clean W(110) surface, band of the symmetric C-H stretch of CH3 bonded to C (2 modes per cell) at the reacting site after the step Ru(dmbd)(CO)3 → Ru(dmbd)(CO)2* + CO* (dmbd = 2,3-dimethylbutadiene), 1.1 nm² supercell by rev-vdW-DF2 (remark: such values missed their lab check in r2SCAN+rVV10; the product may have lower forms) => intensity-weighted mean harmonic frequency 2919 cm^-1
amorphous SiO2 with a surface OH density of 4.1 nm⁻², band of the C-C stretch of CH2 bonded to C and Si (mixed with the C-C stretch of CH3 bonded to C; rock of CH3 bonded to C; one mode per cell) at the reacting site after the step O-H* + O-Si(nPr)Cl2* → (O)2Si(nPr)Cl* + HCl (earlier: Si(nPr)Cl3 binds at O-H and loses Cl as HCl), 1.5 nm² supercell by GGA-PBEsol (remark: such values missed their lab check in r2SCAN+rVV10; one small patch, and a learned potential made the glass; the product may have lower forms) => ν̃_harm 895 cm^-1
wurtzite GaN [P63mc], In on Ga's site next to Mg on Ga's site, charge -1, Cs symmetry, local vibrational mode: the 3rd highest of 3, in a phonon gap by PBEsol at r2SCAN's lattice (remark: its lab check passed, but had no case like this) => ν_harm 353 cm^-1
Ru(0001), with a quarter layer of O in hcp hollows (2×2), band of the antisymmetric C-H stretch of CH3 bonded to N (the higher in wavenumber of 2 such; 9 modes per cell) at the reacting site after the step Ti(NMe2)4 → Ti(NMe2)3* + NMe2*, 1.0 nm² cell by GGA-PBEsol (remark: such values missed their lab check in r2SCAN+rVV10; the product may have lower forms) => intensity-weighted mean harmonic frequency 2943 cm^-1
bixbyite yttrium oxide, Y vacancy defect neighboring N substituting for O (VY–NO), charge +1, C1 symmetry, local vibrational mode: the 2nd highest of 3 found about its light atoms, an asymmetric O-N-O stretch by PBEsol at r2SCAN's lattice (remark: its lab check passed, but had no case like this; the defect has a further local mode, which wasn't calculated) => ν_harm 876 cm^-1
zincite (zinc oxide), S substituting for O neighboring N substituting for O (SO–NO), charge -1, C1 symmetry, local vibrational mode: the 3rd highest of 4 by PBEsol at r2SCAN's lattice (remark: its lab check passed, but had no case like this) => ν_harm 617 cm^-1
bixbyite indium oxide, Ti substituting for In neighboring N substituting for O (TiIn–NO), charge +2, C1 symmetry, local vibrational mode: the highest of 2, mainly a stretch of O-N by HSE06 at r2SCAN's lattice (remark: its lab check passed, but had no case like this) => ν_harm 869 cm^-1
hydroxylated monoclinic ZrO2(001), with 7.5 bridging OH per nm², band of the umbrella of CH3 bonded to Si (3 modes per cell) at the reacting site after the step O-H* + SiMe3(NMe2) → O-SiMe3* + HNMe2, 1.1 nm² cell by rev-vdW-DF2 (remark: such values missed their lab check in r2SCAN+rVV10; the product may have lower forms) => intensity-weighted mean harmonic frequency 1227 cm^-1
bare Ge(100), with buckled dimers (p(2×2)), band of the antisymmetric C-H stretch of CH2 bonded to C and N (the higher in wavenumber of 2 such; 2 modes per cell) at the reacting site after the step Hf(NEtMe)4 → Hf(NEtMe)3* + NEtMe*, 1.3 nm² cell by rev-vdW-DF2 (remark: the product may have lower forms) => intensity-weighted mean harmonic frequency 2924 cm^-1
fluorinated rutile GeO2(110), with 5.6 terminal F and 5.6 bridging F per nm², band of the symmetric Ge-F stretch of F bonded to two Ge (6 modes per cell), 1.1 nm² cell by GGA-PBEsol (remark: such values missed their lab check in r2SCAN+rVV10) => intensity-weighted mean harmonic frequency 519 cm^-1
4H-silicon carbide, interstitial O neighboring Al substituting for Si (O_i–Al_Si), 4H polytype, charge 0, Cs symmetry, local vibrational mode: the 2nd highest of 2, mostly of atoms other than the defect's O by r²SCAN (remark: may lie within the host's longitudinal optical band) => ν_harm 1010 cm^-1, harmonic frequency with ¹³C replacing one ¹²C atom 1.38 Å from the defect's O 980 cm^-1
bare TiN(100), band of the Ti-O stretch of O bonded to Mo and Ti (mixed with the Mo-O stretch of O bonded to Mo and Ti; the higher in wavenumber of 2 such; one mode per cell) at the reacting site after the step MoO2Cl2 → MoO2Cl* + Cl*, 1.2 nm² supercell by rev-vdW-DF2 (remark: such values missed their lab check in r2SCAN+rVV10; the product may have lower forms) => ν̃_harm 419 cm^-1
clean Rh(111) surface, gain peak (mostly the umbrella of CH3 bonded to N) in the infrared difference spectrum (after less before, reacting groups only, field normal to the surface, 20 cm-1 line width) of the step SiMe3(NMe2) → SiMe3* + NMe2*, 1.0 nm² supercell by r2SCAN+rVV10 (remark: such values missed their lab check in r2SCAN+rVV10; the product may have lower forms) => ν̃_harm 1433 cm^-1
2H-tungsten disulfide [P63/mmc], S vacancy defect neighboring C substituting for S (VS–CS), 2H polytype, at the measured lattice, charge 0, C3v symmetry, local vibrational mode: the 2nd highest of 2 by RPBE => ν_harm 564 cm^-1
β-Si3N4(0001) with 6.0 NH2 and 6.0 NH per nm², band of the rock of CH3 bonded to N (mixed with the antisymmetric N-C stretch of CH3 bonded to N; the 4th highest in wavenumber of 4 such; one mode per cell) at the reacting site after the step N-H* + SiMe3(NMe2) → N-SiMe2(NMe2)* + CH4, 1.5 nm² cell by r2SCAN+rVV10 (remark: such values missed their lab check in r2SCAN+rVV10; the product may have lower forms) => ν̃_harm 1078 cm^-1, harmonic frequency with H replaced by D 834 cm^-1
amorphous InGaZnO4 with a surface OH density of 6.9 nm⁻², band of the antisymmetric Si-O stretch of O bonded to Ga and Si (mixed with the Ga-O stretch of O bonded to Ga and Si; one mode per cell) at the reacting site after the step O-H* + O-SiH3* → (O)2SiH2* + H2 (earlier: SiH3(NiPr2) binds at O-H and loses NiPr2 as HNiPr2), 1.2 nm² supercell by r2SCAN+rVV10 (remark: such values missed their lab check in r2SCAN+rVV10; one small patch, and a learned potential made the glass; the product may have lower forms) => ν̃_harm 979 cm^-1, harmonic frequency with H replaced by D 968 cm^-1
rutile SnO2 [P42/mnm], In on Sn's site next to N on O's site, charge +3, C1 symmetry, local vibrational mode: the highest of 2 found about its light atoms by r²SCAN (remark: its lab check passed, but had no case like this) => ν_harm 1080 cm^-1, harmonic frequency ω with nitrogen-15 substituted for the defect's nitrogen-14 atom 1061 cm^-1, harmonic LVM frequency with one ¹⁶O located 1.35 Å from the defect N replaced by ¹⁸O 1060 cm^-1
fluorite calcium fluoride, F vacancy defect neighboring O substituting for F (VF–OF), charge -1, C2v symmetry, local vibrational mode: the 2nd highest of 3 by HSE06 at r2SCAN's lattice => ν_harm 470 cm^-1
hydroxylated α-Al2O3(0001) (15.3 bridging OH/nm²), band of the bend of CH bonded to two C (the 5th highest in wavenumber of 9 such; 2 modes per cell) at the reacting site after the step O-H* + SiPh(OMe)3 → O-SiPh(OMe)2* + MeOH, 1.4 nm² supercell by r2SCAN+rVV10 (remark: such values missed their lab check in r2SCAN+rVV10; the product may have lower forms) => intensity-weighted mean harmonic frequency 1002 cm^-1, harmonic frequency with H replaced by D 828 cm^-1
cubic gallium arsenide, Si substituting for As neighboring O substituting for As (SiAs–OAs), charge 0, Cs symmetry, local vibrational mode: the 3rd highest of 6 by HSE06 at r2SCAN's lattice => harmonic vibrational frequency (64-site supercell, single k-point) 401 cm^-1
hydroxylated monoclinic HfO2(-111) with terminal and bridging OH densities of 2.3 and 2.3 nm⁻² respectively, band of the antisymmetric Hf-O stretch of O bonded to two Hf (one mode per cell) at the reacting site before the step (O)2HfCl2* + H2O → (O)2HfCl(OH)* + HCl (earlier: HfCl4 binds at O-H and loses Cl as HCl, then the grafted group loses Cl as HCl to another O-H), 1.3 nm² supercell by r2SCAN+rVV10 (remark: such values missed their lab check in r2SCAN+rVV10) => ν̃_harm 768 cm^-1, harmonic frequency with H replaced by D 768 cm^-1
2H-aluminum nitride, interstitial H neighboring Y substituting for Al (H_i–Y_Al), charge -1, Cs symmetry, local vibrational mode: the 3rd highest of 3 by PBEsol at r2SCAN's lattice => ν_harm 1246 cm^-1
2H-tungsten diselenide, W vacancy defect neighboring O substituting for Se (VW–OSe), 2H polytype, at the measured lattice, charge -1, Cs symmetry, local vibrational mode: the 3rd highest of 4 by HSE (remark: the ground state's spin is unsure; may lie within the host's longitudinal optical band) => ν_harm 319 cm^-1
otherwise H-passivated (110) surface of Si, band of the Si-H stretch of SiH bonded to three Si (2 modes per cell) beside the reacting site before the step Ge2H6(g) → GeH3* + GeH3* (at two bonded surface atoms (bare Ge and bare Ge)), 1.3 nm² supercell by rev-vdW-DF2 => intensity-weighted mean harmonic frequency 2063 cm^-1